Ti3TaAl8 (#44), +1% biaxial strain in the (010) plane / DFT-PBEsol / electronic density of states near the Fermi level (within about 0.4 eV): 0.480 states/eV per atom / elastic strain energy: 2.160 meV atom⁻¹ / direction-averaged in-plane stress σip (positive for tension): 2.299 GPa
HfWO4 (Pc), +1.6% biaxial strain in the (010) plane / DFT-r2SCAN / electronic density of states near the Fermi level (within about 0.4 eV): 0.362 states/eV per atom